DFT results

With HSE06, we obtain for Cs2MgSnCl6 (space group Fm-3m) a theoretical band gap of 3.88 eV.
Calculations on BaSrNH (space group P3m1) with r2SCAN+rVV10 yield a density of 4.69 g/cm³, an energy above competing phases of 13 meV/atom and a cohesive energy of 3.59 eV/atom.